Formula; Case; Method; Remark; Ground-state Bader charge of Hf [e]; Final-state Bader charge of Hf, including the core-hole charge [e]; Screening electrons gained by the adsorbate with the core hole (Bader count, which overstates charge transfer)
surface-hydroxylated m-HfO2(-111) (2.3 OH_t and 2.3 OH_br per nm²); "Hf atom (in C12H14Hf; bonded to 10 C, and to 2 O of the surface) of the adsorbed product of the step O-H* + O-Hf(MeCp)2(OMe)* → (O)2Hf(MeCp)2* + MeOH (earlier: Hf(MeCp)2Me(OMe) binds at O-H and loses Me as CH4), adsorbate coverage of 0.76 per nm²"; r2SCAN on r2SCAN+rVV10 geometries; the product may have lower forms; 2.33; 2.29; 0.38